Computed values

r2SCAN, intrinsic part, bands filled at 300 K predicts that AuSiBi (P213) has a r2SCAN SHC of 340 ħ/e S/cm and a SHC for spin along the spin-current direction (r2SCAN) of 164 ħ/e S/cm. r2SCAN, intrinsic part, bands filled at 300 K predicts that the thallium copper telluride TlCu2Te2 (I4/mmm, No. 139) has a r2SCAN SHC of 41 ħ/e S/cm and a SHC for spin along the spin-current direction (r2SCAN) of 127 ħ/e S/cm. r2SCAN, intrinsic part, bands filled at 300 K predicts that LaAgPb2 (P4/nmm) has a r2SCAN SHC of -127 ħ/e S/cm and a SHC for spin along the spin-current direction (r2SCAN) of 10 ħ/e S/cm.